Computed values

HSE06 hybrid DFT predicts that interstitial nitrogen in zinc blende GeSi (chemically ordered alloy, most stable configuration on the diffusion path) (remark: not checked against measurements) has a trace of the relaxation volume tensor for q = -1, EF at the VBM of 6.9 Å3 and a relaxation volume (charge state -1, electron reservoir at the CBM) of 9.7 Å3.

harmonic transition-state theory on RPBE//rev-vdW-DF2 gives the reaction Ni(tmeda)Cl2* + SiH3* → Ni(tmeda)Cl* + SiH3Cl* on Si-terminated NiSi2(111) (tmeda: tetramethylethylenediamine) (remark: the path may rise further; only an estimate, as no saddle converged; further bonds break past the saddle) a lg(kf/s⁻¹) at 200 °C, site-normalised, unit coverages of 2.4, a lg(kf/s⁻¹) at 300 °C, site-normalised, unit coverages of 4.0, a lg(kf/s⁻¹) at 400 °C, site-normalised, unit coverages of 5.1 and a log10(k_rev/s⁻¹) at 300 °C, per site at unit coverages of -1.7.

r²SCAN+rVV10 predicts that a single Ru adatom on the Cu(111) surface alloy with 25 at.% Au in the outermost layer (remark: the added element's arrangement is assumed) has a d_min(adatom–Cu) at the lowest-energy adsorption site of 2.43 Å, a zad − z_top(clean) at the lowest-energy site of 1.64 Å, a net atomic charge from Bader analysis at the most stable site of 0.20 e and a Hirshfeld spin moment (absolute value) of the adsorbed atom at its global-minimum adsorption site of 2.57 Bohr magnetons.

r2SCAN meta-GGA predicts that an In atom (bonded to 5 O; 3.34 Å from the defect) at an O vacancy holding one H (charge +1; as H on metal; the missing O was bonded to 2 In and 1 Ga; nearest metals Ga at 1.7 Å, In at 2.1 Å, In at 3.3 Å, In at 3.5 Å and Ga at 3.6 Å) in a-InGaZnO (In:Ga:Zn = 2:3:1) (remark: such values missed their lab check, which had only other elements; a learned potential made the glass) has a ¹¹⁵In C_Q of 346 MHz and an asymmetry parameter η of the electric field gradient tensor of 0.46.

r²SCAN+rVV10 predicts that wurtzite AlN co-doped with Zn (8.33% of cation sites) and Ti (8.33% of cation sites) ((0001)-oriented film at +2% biaxial strain, single Al40Zn4Ti4N48 special quasirandom structure, monodomain) (remark: this method missed its lab check) has a piezoelectric charge constant d33,f of a clamped film, perpendicular to the film plane of 8.19 pm/V.

r²SCAN+rVV10 gives the band of the Si-Si stretch of SiH2 bonded to Cl and Si (mixed with the motion of the slab's own bonds; one mode per cell) at the reacting site after the step SiH2Cl2(g) → SiH2Cl* + Cl* (at the two atoms of one dimer (bare Si and bare Si)) on (2×1) Si(001) with H termination everywhere else (cell area 2.4 nm²) (remark: the product may have lower forms) a harmonic vibrational frequency of 465 cm^-1 and a harmonic frequency with H replaced by D of 457 cm^-1.

HSE06 on r²SCAN geometries gives an O atom (bonded to 1 In and 3 Zn; 3.15 Å from the defect) at interstitial H (charge -1; as H on metal; nearest metals Zn at 1.7 Å, Zn at 1.7 Å, In at 2.6 Å, Zn at 2.8 Å and Zn at 3.0 Å) in a-InZnO (In:Zn = 1:3) (remark: such values missed their lab check; a learned potential made the glass; usually not the lowest form at this charge; includes a lasting rearrangement of the glass) a ¹⁷O quadrupolar coupling constant C_Q of -2.08 MHz.

optB88-vdW//rev-vdW-DF2 gives the reaction cyclo[C(CHCH2)CHCHCHCH]* + O* → cyclo[C(CHCH)CHCHCHCH]* + OH* on Rh(211) (remark: the same calculation in rev-vdW-DF2 missed its lab check) a transition-state energy relative to the separately adsorbed reactants of 1.26 eV.

RPBE predicts that Zn on Cu's site in theta-CuAl2 [I4/mcm] (remark: not checked against measurements) has a minimum principal component of the elastic dipole tensor (positive = expansive) of 2.6 eV, a P2, elastic dipole tensor eigenvalue with P1 ≤ P2 ≤ P3 (positive for expansion) of 2.6 eV and a largest principal value of the elastic dipole tensor (positive for lattice expansion) of 2.8 eV.

binary-encounter-Bethe (BEB) theory on Hartree-Fock orbitals with an ωB97M-V threshold predicts that gaseous ReO3F (name: fluorotrioxorhenium) (remark: not checked against measurements; Hartree-Fock's electronic state may differ from DFT's) has a total electron ionization cross section at 15 eV of 0.144 Å², a total electron ionization cross section at 20 eV of 1.12 Å², a total electron ionization cross section at 30 eV of 3.62 Å², a total electron ionization cross section at 50 eV of 6.29 Å², a total electron ionization cross section at 70 eV of 7.38 Å² and a total electron ionization cross section at 100 eV of 7.87 Å².

rev-vdW-DF2 gives an interstitial Cl atom beneath the Ir(111) surface (1.7 Cl atoms/nm², lowest-energy site 2.15–4.3 Å below the surface) (remark: a whole plane shifted sideways, so it may depend on the slab's size; metastable, as a structure with a displaced host atom lies over 1 eV lower) a maximum displacement of the host atoms of 1.41 Å and an elastic strain energy stored in the host lattice of 7.21 eV.

r²SCAN+rVV10 gives aniline adsorbed on F-covered TiN(111) with all sites of the next N plane occupied by F (0.93 nm² supercell) a μ_cell(after adsorption) − μ_cell(before adsorption), positive for the positive end outward of -0.15 e Å, a Φ(with adsorbate) − Φ(without adsorbate) of 0.28 eV, a ΔZPE for adsorption of 0.02 eV and a molar entropy of adsorption (harmonic) at 250 °C and 1 bar of -161 J/(mol K).